| Compound | Symmetry | Theory | Result |
|---|---|---|---|
| SrTi2O5 | C2 | r2SCAN meta-GGA | elastic modulus c46 -13.8 GPa |
| orthorhombic ScAsS3 | Pnma, no. 62 | r2SCAN+rVV10 and r2SCAN | electron polaron coupling constant α 1.59; Eb (electron polaron) 48 meV; polaron mass for electrons 0.90 m₀; hole–LO-phonon Fröhlich coupling αh 1.59; hole polaron binding energy 50 meV; polaron-renormalized hole effective mass 1.4 m₀ |